Computed values

crystal  symmetry  method  cell parameter a [Å]  c-axis length [Å]  mass density [g/cm3]  avg. NN distance r_NN [Å]
tetragonal LaMnZn₂  P4/mmm, No. 123  GGA-PBEsol  3.208  7.143  7.334  2.765